Calculated properties

crystal; space group; system; functional; remark; mean distance to the nearest neighbour [Å]; distance between the film's outermost nuclei [Å]; shortest distance between two atoms [Å]
Ta3Nb (010) surface; No. 65; 4.7 Å slab; PBE; -; 2.708; 2.167; 2.668
Li2MnCoAs2 (001) surface; No. 115; 6.2 Å slab; PBE; doubtful; 2.514; 3.962; 2.400